Q: What does r²SCAN+rVV10 give for BaCaMgSe3 (Cmcm)?
A: The formation energy is -2.02 eV per atom.

Task: estimate the DFT (r2SCAN) result for the 119Sn Mössbauer parameters of SnZrLa (I4/mmm, #139).
Answer: isomer shift against CaSnO3 or SnO2 (Sn) 1.78 mm/s, quadrupole splitting (Sn) 0.09 mm/s, field gradient Vzz (Sn) -1.09 ×10²¹ V/m² and field gradient's asymmetry (Sn) 0.00

Q: What does DFT (r2SCAN) give for Cs2KRhC6N6 (P2_1/c, #14)?
A: The elastic constant (C44) is 5.2 GPa, the elastic constant (C55) is 3.5 GPa, the elastic constant (C66) is 7.5 GPa, the elastic constant (C15) is 0.1 GPa, the elastic constant (C25) is 0.2 GPa and the elastic constant (C35) is 1.3 GPa.

Q: What does r²SCAN+rVV10 give for ThICl (P2_1/m, #11)?
A: The mean Bader basin volume (Th) is 25.9 Å³, the mean Bader basin volume (I) is 40.3 Å³ and the mean Bader basin volume (Cl) is 28.0 Å³.

Task: estimate the r²SCAN+rVV10 result for NbLa3Sb5 (P6_3/mcm, #193).
Answer: plasma frequency 2.75 eV, rms Fermi velocity 4.25 ×10⁵ m/s, resistivity times mean free path 33.9 ×10⁻¹⁶ Ω m², lowest plasma frequency 2.00 eV, highest plasma frequency 3.84 eV and resistivity times mean free path along best axis 20.0 ×10⁻¹⁶ Ω m²

Task: estimate the DFT (r2SCAN) result for Gd2W3O12 (C2/c).
Answer: sizes of spin moments (with spin-orbit coupling, Gd) 6.85 μB and net spin moment (with spin-orbit coupling) 13.95 μB per formula unit

Q: What does DFT (r2SCAN) give for Ga3Rh (Cmcm, #63)?
A: The wavelength (dip in reflectance) is 520 nm and the reflectance (dip in reflectance) is 49 %.

Q: What does DFT (r2SCAN) give for Sc4CSeS2 (P2/m, #10)?
A: The mean Bader basin volume (Sc) is 10.4 Å³, the mean Bader basin volume (C) is 19.5 Å³, the mean Bader basin volume (Se) is 26.1 Å³ and the mean Bader basin volume (S) is 25.1 Å³.

Task: estimate the r²SCAN+rVV10 result for Hg2GeSe4 (I-4, #82).
Answer: energy above hull 0.0 meV/atom, cohesive energy 2.62 eV/atom, density 7.10 g/cm³ and formation energy with spin-orbit coupling -0.295 eV/atom
As measured, it has a density of 7.223 g/cm³ (low-temperature tetragonal, 298 K, calculated from lattice parameters, X-ray).

Q: What does DFT (r2SCAN) give for CdSiAsP (Cc, #9)?
A: The electron density of states mass is 0.39 m_e, the effective density of conduction states at 300 K is 6e+18 per cm³, the distance to the next conduction band is 0.27 eV, the hole mass is 0.33 m_e, the hole density of states mass is 0.37 m_e and the effective density of valence states at 300 K is 5.7e+18 per cm³.

Q: What does DFT (r2SCAN) give for Sc12Co5Ga (Immm)?
A: The states at the Fermi level per eV per atom of its element (Sc 3d) is 0.48, the states at the Fermi level per eV per atom of its element (Co 3d) is 0.40, the states at the Fermi level per eV per atom of its element (Ga 4s) is 0.011 and the states at the Fermi level per eV per atom of its element (Ga 4p) is 0.35.

Q: What does DFT (r2SCAN) give for Cd2Ag4Ac (I4/mmm, #139)?
A: The colour CIELAB (L*) is 82, the colour CIELAB (a*) is 5, the colour CIELAB (b*) is 4 and the colour CIELAB (C*) is 7.

Q: What does r²SCAN+rVV10 give for Cs2TlCd2Cl7 (I4/mmm)?
A: The mean Bader charge (Cs) is 0.87 e, the mean Bader charge (Tl) is 0.82 e, the mean Bader charge (Cd) is 1.23 e and the mean Bader charge (Cl) is -0.72 e.

Q: What does r²SCAN shifted to the HSE06 gap+SOC give for Cs3NaNp2O9 (P-3m1)?
A: The calculated onset above band gap is 0.26 eV, the onset of direct absorption at 10 per μm is 3.67 eV, the direct absorption at 589 nm is 0.00 per μm and the efficiency of an ideal solar cell 0.5 μm thick by direct absorption is 11.7 %.

Q: What does r²SCAN+SOC give for Sn5CaTe6 (C2/m, #12)?
A: The valence spin splitting is 0.00 meV, the valence spin splitting coefficient α is 0.00 eV Å, the conduction spin splitting is 0.00 meV and the conduction spin splitting coefficient α is 0.00 eV Å.

Q: What does r²SCAN+rVV10 give for Rh2MnTe4 (Fd-3m, #227)?
A: The mean electron effective mass is 0.54 electron masses.

Q: What does DFT (r2SCAN) give for TaCuBa2O6 (Fm-3m, #225)?
A: The field gradient's asymmetry (Ta) is 0.00, the quadrupole coupling size (Ta) is 4.00 MHz, the highest NQR line (Ta) is 0.857 MHz, the field gradient Vzz (O) is 7.84 ×10²¹ V/m², the field gradient's asymmetry (O) is 0.00 and the quadrupole coupling size (O) is 4.86 MHz.

Q: What does DFT (r2SCAN) give for Rb2Pu3AsO12 (P1)?
A: The mean electron effective mass is 6.60 electron masses.

Task: estimate the r²SCAN+U+rVV10 result for NiLi2Cl5 (Cmcm, #63).
Answer: electron mass (along c) 0.76 m_e, electron mass (along b) 2.1 m_e and electron mass (along a) 11 m_e

Q: What does DFT (r2SCAN) give for Sr3PtP4 (Immm)?
A: The states at Fermi level with spin-orbit coupling is 0.16 per eV per atom.

Q: What does DFT (r2SCAN) give for In8Pd6Mg (R-3, #148)?
A: The permittivity at 633 nm (ε1) is -1.2 and the permittivity at 633 nm (ε2) is 19.

Task: estimate the r²SCAN+U result for La2CrSbO7 (Imma).
Answer: Curie temperature 12 K, mean field temperature 27 K, Curie Weiss temperature 27 K, magnon bandwidth 9.5 meV, spin wave stiffness 9.4 meV Å² and exchange stiffness 0.08 pJ/m

Q: What does r²SCAN+U give for Pd3FeBi2O8 (P-1, #2)?
A: The elastic constant (C45) is 8.7 GPa, the elastic constant (C46) is 4.4 GPa and the elastic constant (C56) is 6.5 GPa.

Q: What does DFT (r2SCAN) give for RhGe4P4 (P1)?
A: The electrons per atom (filled shells, P 3p) is 3.5 and the band centre from the Fermi level (filled shells, P 3p) is -5.07 eV.

Task: estimate the DFT (r2SCAN) result for NpCoKN3 (P-1, #2).
Answer: largest spin moment within a sphere 1.50 μB

Task: estimate the DFT (r2SCAN) result for IrNi3Mg2Si4 (P-4m2, #115).
Answer: width of hyperbolic range 0.00 eV and mean interband ε2 from 800 to 2500 nm 37

Task: estimate the DFT (r2SCAN) result for Mg3Y4 (I4/mmm, #139).
Answer: mean Bader charge (Mg) -0.63 e

Task: estimate the DFT (r2SCAN) result for Bi2PrO4Cl (P4/mmm, #123).
Answer: elastic constant (C11) 167 GPa, elastic constant (C12) 81.7 GPa, elastic constant (C13) 30.3 GPa, elastic constant (C33) 86.2 GPa, elastic constant (C44) 15.3 GPa and elastic constant (C66) 77.3 GPa

Q: What does hybrid DFT (HSE06) give for C7H8ClCuN3O2 (P-1)?
A: The sizes of the largest moments within atomic spheres (Cu) is 0.71 μB.

Q: What does r²SCAN+rVV10 give for UDy2Cs2S6 (C2/m, #12)?
A: The electrons per atom (filled shells, S 3p) is 4.8 and the band centre from the valence band top (filled shells, S 3p) is -2.66 eV.

Task: estimate the DFT (r2SCAN) result for BiCa3O6 (R-3, #148).
Answer: bulk modulus 96 GPa

Task: estimate the DFT (r2SCAN) result for In3AuSr3 (C2/m, #12).
Answer: formation energy -0.61 eV per atom